First-principles data

compound	space group	method	remark	mixing energy relative to PuZn2 and PuPd2 in the Fd-3m structure [meV per atom]
Pd3ZnPu2	R-3m, #166	LDA	doubtful: it includes the strain energy of another functional's geometry	-97.37